Simulation summary

monoclinic SnZrS$_4$ in P2/m
functional: HSE06
calculated band gap: 0.78 eV

monoclinic AlIn$_4$P$_3$Sb$_2$ in Cm
functional: HSE06
calculated band gap: 0.57 eV

tetragonal TiHfO$_4$(100) surface in I-4m2, 3.9 Å thin film
functional: PBE
calculated band gap: 3.63 eV
measured: TiHfO4 (orthorhombic, Pbcn): optical gap 3.42 eV (film, annealed, indirect allowed transition, XPS Hf:Ti 0.38:0.62, optical absorption)

trigonal ZnMgTe$_2$(11-20) surface in P3m1, 13.4 Å thin film
functional: PBE0@PBE
calculated band gap: 3.34 eV

hexagonal Y$_2$Ca$_2$CAs$_2$(11-20) surface in P-6m2, 8.3 Å thin film
functional: LDA
calculated band gap: 0.00 eV

VPtNi in Imm2, (110) surface, 6.5 Å film
functional: PBE
calculated band gap: 0.00 eV

orthorhombic Ti$_3$ZrO$_8$ in Cmmm
functional: r2SCAN0
calculated band gap: 4.50 eV

TaTe$_4$, slab cut parallel to the (110) plane, with a thickness of about 9 Å
functional: MS2
calculated band gap: 0.00 eV

cubic BaCaRu2O6 in Fm-3m, #225
functional: HSE06
calculated band gap: 0.00 eV

tetragonal ZrGeO$_4$ in I4$_1$/a
functional: PBEsol
calculated band gap: 3.84 eV

tetragonal AgK in P4/mmm
functional: PBE
calculated band gap: 0.00 eV

cubic Ta$_3$SiC$_4$ in P-43m
functional: PBE
calculated band gap: 0.00 eV

hexagonal FeZr$_6$TeS in P-6
functional: LAK
calculated band gap: 0.00 eV

wurtzite CdSe(10-10) surface in P6$_3$mc, 14.9 Å thin film
functional: PBE+D3(BJ)
calculated band gap: 1.27 eV
measured: bulk CdSe (wurtzite, P63mc): band gap 1.73 eV (at Γ)

SrCaH4 in Pmc21
functional: SCAN
calculated band gap: 3.50 eV

rhombohedral AlScO$_3$ in R3c
functional: LDA
calculated band gap: 4.64 eV